Q: What does r²SCAN give for Ta2YLa5O14 (space group C2/m, monoclinic)?
A: The average distance from La to its 4 nearest neighbors is 2.422 angstrom and the average distance from Y to its 4 nearest neighbors is 2.315 angstrom.

Task: estimate the GGA-PBE result for Nb2Y5LaO14 (space group C2/m, monoclinic).
Answer: average distance from La to its 4 nearest neighbors 2.459 angstrom and average distance from Y to its 4 nearest neighbors 2.282 angstrom